* Gd2BiO2(103) [I4/mmm] deposited on Mg2V2O7(001) [P-1]: r2SCAN+rVV10 with HSE06 band edges (remark: this method failed a lab check: a barrier's change between two metals on one substrate; 4f levels left out) electron barrier height 0.39 eV, hole barrier height 3.83 eV
* NbAs2(001) [C2/m] deposited on Sb2S3(100) [Pnma]: r2SCAN+rVV10 with HSE06 band edges (remark: this method failed a lab check: a barrier's change between two metals on one substrate) electron barrier height 0.71 eV, hole barrier height 1.07 eV
* ErGa2 on Si(110): r2SCAN with HSE06 band edges (remark: this method failed its lab check; 4f levels left out) electron barrier height 0.42 eV, hole barrier height 0.70 eV
* PdSn/N-terminated diamond(110): r2SCAN with HSE06 band edges (remark: this method failed its lab check) electron barrier height 1.66 eV, hole barrier height 3.64 eV
* NbN/Cd2SeTe(001): r2SCAN with HSE06 band edges (remark: this method failed a lab check: a barrier's change between two contacts on one III–V crystal; this method failed a lab check: a barrier's change between two nitrides or other such compounds on Si or Ge) electron barrier height 0.21 eV, hole barrier height 0.88 eV
* amorphous Lu0.8Si0.2O1.6/GaAs gate stack: r2SCAN with hybrid band edges (remark: a learned potential made the glass; this method failed its lab check) electron injection barrier 2.01 eV, hole injection barrier 2.85 eV
* La-ended X1 oxyorthosilicate-structured La2SiO5(010)/Os(0001) interface: r2SCAN+rVV10 with HSE06 band edges electron barrier height 2.59 eV
* Hf2Si/Si(001), with interfacial Se: r2SCAN with HSE06 band edges (remark: this method failed its lab check) electron barrier height 0.33 eV, hole barrier height 0.79 eV
* S_Si substitutional impurity at the NiSi2(111)∥Si(111) interface, type-B orientation, 1.95×10¹⁴ cm⁻²: r2SCAN meta-GGA (remark: a lone dopant may differ; an idealized interface; this method failed its lab check) n-type Schottky barrier height 0.32 eV, SBH for holes 0.46 eV
* Al(001) on KCl(001) (rock salt structure): r2SCAN+rVV10 with HSE06 band edges electron barrier height 2.97 eV
* 1L-MoSi2N4/Ti3C2Cl2: r2SCAN+rVV10 with HSE06 band edges (remark: this method failed a lab check: a barrier's change between two contacts, against spectra) electron barrier height 1.24 eV, hole barrier height 1.137 eV
* Hf2Cu on In2AsP(001): r2SCAN with HSE06 band edges (remark: this method failed its lab check) electron barrier height -0.23 eV, hole barrier height 0.98 eV
* Lu on Si(001): r2SCAN with HSE06 band edges electron barrier height 0.13 eV, hole barrier height 0.98 eV
* CaSi/Si(110), with interfacial Be: r2SCAN with HSE06 band edges (remark: this method failed its lab check) electron barrier height 0.74 eV, hole barrier height 0.38 eV
* Pm-3m VRh3(110) on P21/c La2Si2O7(011): r2SCAN+rVV10 with HSE06 band edges (remark: this method failed a lab check: a barrier's change between two metals on one substrate) electron barrier height 3.11 eV, hole barrier height 3.83 eV
* ZrSiS(001) [P4/nmm] deposited on SrCeN2(10-14) [R-3m]: r2SCAN+rVV10 with HSE06 band edges (remark: this method failed a lab check: a barrier's change between two metals on one substrate) electron barrier height 1.54 eV, hole barrier height 0.43 eV
* monolayer TiS3 on Ca2N: r2SCAN+rVV10 with HSE06 band edges (remark: the sheet didn't stay whole; this method failed a lab check: a barrier's change between two contacts, against spectra) electron barrier height 0.197 eV, hole barrier height 0.918 eV
* Ti3Se4(10-10) [P6_3/m] deposited on MgSiN2(010) [Pna2_1]: r2SCAN+rVV10 with HSE06 band edges (remark: this method failed a lab check: a barrier's change between two metals on one substrate) electron barrier height 2.74 eV, hole barrier height 2.85 eV
* Ta2Si/Si(001), with interfacial Er: r2SCAN with HSE06 band edges (remark: this method failed its lab check; 4f levels left out) electron barrier height 0.22 eV, hole barrier height 0.90 eV
* VGe2/diamond(001): r2SCAN with HSE06 band edges (remark: this method failed its lab check) electron barrier height 3.95 eV, hole barrier height 1.35 eV
* ScGa/6H-SiC(0001): r2SCAN with HSE06 band edges (remark: this method failed its lab check) electron barrier height 1.02 eV, hole barrier height 1.89 eV
* amorphous Ti0.7Ba0.3O1.7/4H-SiC gate stack: r2SCAN with hybrid band edges (remark: a learned potential made the glass; this method failed a lab check: barrier for electrons) electron injection barrier -0.058 eV
* LaS/AlGaN2(0001): r2SCAN with HSE06 band edges (remark: this method failed its lab check) electron barrier height 1.23 eV, hole barrier height 2.96 eV
* monolayer MoSe2 on Mo(100): r2SCAN+rVV10 with HSE06 band edges (remark: the sheet didn't stay whole; this method failed a lab check: a barrier's change between two contacts, against spectra) electron barrier height 0.799 eV, hole barrier height 1.006 eV